Computed values

formula & system & method & remark & result \\
\hline
hydroxylated α-cristobalite SiO$_{2}$(101) (single silanols, 4.9 OH/nm²) & band of the C-H stretch of CH2 bonded to C and N (the higher in wavenumber of 2 such; 7 modes per cell) at the reacting site after the step O-H* + Hf(NEt2)4 → O-Hf(NEt2)3* + HNEt2, supercell cross-section 1.6 nm² & r²SCAN+rVV10 & such values missed their lab check in r2SCAN+rVV10; the product may have lower forms & min. harmonic freq. in the band 2952 cm⁻¹; harmonic wave number of the uppermost mode in the band 3039 cm⁻¹ \\
Ru(0001) with no preadsorbed species & band of the antisymmetric deformation of CH3 bonded to N (mixed with the umbrella of CH3 bonded to N; the higher in wavenumber of 2 such; 2 modes per cell) at the reacting site before the step NMe2* → NMe* + CH3* (earlier: NMe2 is adsorbed alone), supercell cross-section 1.0 nm² & r²SCAN+rVV10 & such values missed their lab check in r2SCAN+rVV10 & min. harmonic freq. in the band 1472 cm⁻¹; harmonic wave number of the uppermost mode in the band 1491 cm⁻¹ \\
Ir(111) with no preadsorbed species & band of the bend of CH bonded to two C and Co (the 6th highest in wavenumber of 6 such; 4 modes per cell) at the reacting site after the step CoCp(CO)2 → Co(C5H5)(CO)* + CO*, supercell cross-section 1.0 nm² & r²SCAN+rVV10 & such values missed their lab check in r2SCAN+rVV10; the product may have lower forms & min. harmonic freq. in the band 833 cm⁻¹; harmonic wave number of the uppermost mode in the band 879 cm⁻¹ \\
β-Si3N4(0001) with 6.0 NH2 and 6.0 NH per nm² & band of the antisymmetric C-H stretch of CH3 bonded to C (2 modes per cell) at the reacting site after the step N-H* + Ru(EtCp)(dmpd) → N-Ru(EtCp)* + Hdmpd (dmpd = 2,4-dimethylpentadienyl), 1.5 nm² cell & r²SCAN+rVV10 & such values missed their lab check in r2SCAN+rVV10; the product may have lower forms & min. harmonic freq. in the band 3082 cm⁻¹; harmonic wave number of the uppermost mode in the band 3100 cm⁻¹; harmonic frequency (E ⊥ surface) 3099 cm⁻¹; ω$_{harm}$ (E ∥ surface) 3083 cm⁻¹ \\